DFT results

HSE06 hybrid DFT gives CdHgSeTe [Pm, No. 6] a volume per atom of 32.3 A^3/atom.
r2SCAN meta-GGA predicts that GaMg3 [I4/mmm, No. 139] has a density of 2.921 g/cc, an average nearest-neighbor distance of 3.048 Å, a cell length a of 4.310 Å, a unit cell dimension c of 8.729 Å and an avg. NN distance at the Mg site (12 neighbors) of 3.061 Å.
BEEF-vdW gives Br4I2Rb2Se [C2/m, No. 12] (remark: without LO-TO splitting) a highest optical phonon frequency at Γ of 192 cm⁻¹.
MACE-MPA-0 (machine-learned potential) predicts that CaNi3Si6Sr2 [C2/m, No. 12] has a formation enthalpy of -0.56 eV/atom.
r2SCAN meta-GGA predicts that Ga2Al2As3Sb [Cmm2] has a formation enthalpy of -0.44 eV/atom.
r2SCAN meta-GGA gives MgZn6S7 [R3m] a lowest zone-center optical phonon frequency (negative if imaginary) of 34.75 cm⁻¹, a mean phonon thermal conductivity κph at a temperature of 300 K of 19.82 W m-1 K-1, an in-plane (⊥ c) lattice thermal conductivity at 300 K of 21.50 W m-1 K-1 and a mean phonon thermal conductivity κph at 300 K, excluding phonon-isotope scattering of 20.95 W m-1 K-1.
HSE12+SOC gives HfNScSn [P-3m1, No. 164] a DOS within ~0.2 eV of EF of 0.246 states/eV per atom.
r2SCAN+D3(BJ) predicts that Mo3N2Zr [Amm2, No. 38] has a computed band gap of 0.00 eV.